{"compound": "O vacancy with added F near the amorphous Al2O3/amorphous SiO2 interface", "system": "at a depth of 0.5 Å in amorphous Al2O3 from interface 2", "method": "DFT-r2SCAN", "remark": "one site in one model; the same calculation in HSE06 missed its lab check", "(+1/-1) charge transition level above the a-Al2O3 VBM [eV]": 3.79}
{"compound": "oxygen interstitial near the interface between orthorhombic Hf0.5Zr0.5O2(100) and amorphous Al2O3", "system": "2.4 Å from interface 1 in a-Al2O3, bonded to 4 Al for q = 0 and to 3 Al for q = -2", "method": "DFT-HSE06", "remark": "one site in one model; a metastable level; not converged with the cell's size; this method missed its lab check", "(-1/-2) charge transition level above the a-Al2O3 VBM [eV]": 1.71, "conduction band minimum of amorphous Al2O3 minus the (-1/-2) charge transition level [eV]": 3.73}